## boron segregated at the Ir(111)∥N-terminated wz-AlN(000-1) coincidence interface, one solute atom per 0.77 nm², matched at 4:3 surface cells, rotated by 30°, AlN strained by 1% and 1%
GGA-PBEsol results
remark: not checked against measurements; an idealized interface, with no sites tried inside the AlN
energy change on moving the solute from an interstitial site in bulk Ir to the most stable segregation site: -1.44 eV